Crystal	Case	Theory	Remark	Result
free-standing (100) slab of antipolar orthorhombic (Pbca) HfO$_2$ with 6 cation layers	indexing cell 10.0 Å × 5.2 Å × 5.0 Å, NH$_3$ uptake of 1 per 26 Å² per side	PBEsol on r2SCAN+rVV10 geometries	not checked against measurements	surface energy σ (mean of both faces, relative to the crystal and free NH3 at 0 K) 0.98 J/m²; E$_{form}$ from bulk monoclinic P21/c and free molecular NH$_3$ at 0 K 310.3 meV per cation; ΔE$_{bulk}$ of the parent phase relative to the m-phase (P21/c) 42.3 meV per cation; energy of adsorption on the initially bare film, per NH$_3$ (negative when energetically favoured) -1.590 eV
slab model of the monoclinic ZrO$_2$ (001) surface (P21/c, free-standing, 6 cation layers)	each surface carrying 2 added NH$_3$ per 27 Å²	HSE06 on r2SCAN+rVV10 geometries	not checked against measurements	surface energy σ (mean of both faces, relative to the crystal and free NH3 at 0 K) 0.49 J/m²; E$_{form}$ from bulk monoclinic P21/c and free molecular NH$_3$ at 0 K 136.0 meV per cation; energy of adsorption on the initially bare film, per NH$_3$ (negative when energetically favoured) -0.829 eV
isolated slab with 6 metal-atom layers built from bulk P42/nmc Hf$_{0.5}$Zr$_{0.5}$O$_2$ in the (110) orientation	2 peroxo-type O adatom(s) per 26 Å² surface cell on each side, layer-by-layer Hf/Zr ordering, indices of the 3.6 × 3.6 × 5.2 Å bulk cell	LDA on r2SCAN+rVV10 geometries	not checked against measurements; it may have no barrier to the lower form; only metastable	surface energy σ (mean of both faces, relative to the crystal and free O2 at 0 K) 1.74 J/m²; E$_{form}$ from bulk monoclinic P21/c and free molecular O$_2$ at 0 K 559.3 meV per cation; energy of the peroxide-bearing film minus that of the bare film and the O$_2$ consumed, per added O -0.367 eV; size of the vacuum-level shift from one face to the other 0.01 eV